Simulation summary

thermal ALD of PtSi on Si-terminated PtSi(011) (axes b < a < c) from Pt(MeCp)(CH3)3, then SiH4, then H2, doses: 10 Pa for 2 s then 100 Pa for 10 s then 100 Pa for 10 s, with 5 s purges | a mean-field microkinetic model on optB88-vdW//rev-vdW-DF2 (worse than guessing on published processes) (remark: this model missed its lab check; growth from the precursor alone may be false; the model has no sink for the precursor's carbon, so any that stays limits growth; saturation is unsure, as dense layers rebuild the surface; no growth of PtSi; that may be false, as this functional puts deposition too far uphill) | net number of Pt atoms deposited per unit area per cycle at 100 °C: 0.00 atoms/nm² | net number of Si atoms deposited per unit area per cycle at 100 °C: 0.00 atoms/nm² | net number of Pt atoms deposited per unit area per cycle at 200 °C: 0.00 atoms/nm² | net number of Si atoms deposited per unit area per cycle at 200 °C: 0.00 atoms/nm²